Compound & Space group & Case & Theory & Remark & Result \\
\hline
monoclinic Pb2SnHgS4 & P2/m, no. 10 & - & r2SCAN meta-GGA & - & cell volume per atom 24.6 Å3/atom \\
trigonal Co7Al2 & P-3m1, no. 164 & spin-polarized, FM & vdW-DF-C09 & doubtful: it includes the strain energy of another functional's geometry & formation energy per atom -0.16 eV per atom \\
tetragonal In4N2AsSb & P-4m2, no. 115 & [100] axis strained uniaxially by +1.5% & optB88-vdW & - & near-Fermi-level density of states (DOS, window half-width ≈ 0.2 eV) 0.248 states/eV per atom \\
monoclinic TiMoReSe6 & Cm, no. 8 & ε_biax = -1.2% in the (010) plane & r2SCAN+rVV10 & - & longest Re bond length in the first coordination shell 2.516 Å; out-of-plane strain normal to (010) 0.437 % \\